DFT results

alpha-Ge, Al at a substitutional site complexed with C at a substitutional site (Al_Ge–C_Ge), at the experimental lattice parameters, charge state -1, C_3v symmetry by HSE06 => bond length Al-C (at the defect, 64-site cell, one k-point) 2.066 Å